Simulation summary

[HSE06+D3(BJ)-ATM] ScGaO3 (space group R3c): computed widest gap near the Fermi level = 5.704 eV, computed gap between filled and empty levels = 5.704 eV
[PBE0@PBE] monoclinic ZrO2 (space group P21/c), neutral Zr interstitial, 24-atom cell: computed widest gap near the Fermi level = 3.639 eV, computed gap between filled and empty levels = 2.313 eV; vs experimental value: undoped ZrO2 (monoclinic, P21/c): band gap 5.83 eV (direct)
[PBE] Ge1 S1 Sn2 Te2 (space group P3m1, No. 156): computed widest gap near the Fermi level = 0.406 eV, computed gap between filled and empty levels = 0.406 eV
[HSE06@PBE] Na2PtC2 (space group P-3m1): computed widest gap near the Fermi level = 1.065 eV, computed gap between filled and empty levels = 1.065 eV
[PBE] β-Si₃N₄ (space group P6₃/m, No. 176): computed widest gap near the Fermi level = 4.252 eV, computed gap between filled and empty levels = 4.252 eV; vs experimental value: Si3N4 (amorphous): band gap 5.0 eV (approximate value)
[LDA] Hf5 N8 Si1 (space group F4̄3m, No. 216), neutral Si_N (next to 4 Hf), cell size N_atoms = 28 (remark: doubtful): computed widest gap near the Fermi level = 0.324 eV
[PBEsol] Al1 Ga1 O6 Sc2 (space group R3, No. 146): computed widest gap near the Fermi level = 4.258 eV, computed gap between filled and empty levels = 4.258 eV
[HSE06] Pb1 S2 Sn1 (space group Amm2, No. 38): computed widest gap near the Fermi level = 1.092 eV, computed gap between filled and empty levels = 1.092 eV; vs experimental value: Pb1 S2 Sn1 (Pnma): optical gap 1.05 eV
[PBE0] In3 Li1 P4 Sr1 (space group P4̄3m, No. 215): computed widest gap near the Fermi level = 1.840 eV, computed gap between filled and empty levels = 1.840 eV
[PBEsol] Ge2 Sc2 Se1 Te4 (space group Cm, No. 8), Pb_Sc (next to 2 Se and 4 Te), 1/8 substitution: computed widest gap near the Fermi level = 0.536 eV, computed gap between filled and empty levels = 0.000 eV
[HSEsol] TiSiC2 (space group P3m1): computed widest gap near the Fermi level = 1.454 eV, computed gap between filled and empty levels = 1.454 eV
[PBE] CuAu-ordered GaP₀.₅As₀.₅, neutral Ga_As, cell size N_atoms = 32 (remark: doubtful: the moment doesn't fit the electron count, so bands are partly filled on this k-mesh): computed widest gap near the Fermi level = 0.556 eV, computed gap between filled and empty levels = 0.000 eV; vs experimental value: undoped GaP0.5As0.5 (alloy, F-43m): band gap 2.05 eV
[WC] scheelite-type BiAsO₄, neutral Cuᵢ, cell size N_atoms = 24: computed widest gap near the Fermi level = 0.542 eV, computed gap between filled and empty levels = 0.000 eV
[HSE06] O8 Pb1 Ti3 (space group Cmmm, No. 65), neutral V_O (next to 1 Pb and 2 Ti), cell size N_atoms = 24: computed widest gap near the Fermi level = 2.645 eV, computed gap between filled and empty levels = 2.645 eV
[HSE06] Al3As2Sb (space group P3m1), P substituting for Sb, 1 in 4: computed widest gap near the Fermi level = 1.579 eV, computed gap between filled and empty levels = 1.579 eV
[HSEsol] Pb3ZrTi2O9 (space group Pmm2), Ag substituting for Pb (site 2 of 2), 1 in 6 (remark: doubtful): computed widest gap near the Fermi level = 1.712 eV